compound	space group	functional	atomic volume [Å³ per atom]
Cd2Zn2STe3	Cm	PBEsol	28
K2CuBiI6	Fm-3m	MACE-MPA-0+D3(BJ) (machine-learned potential)	40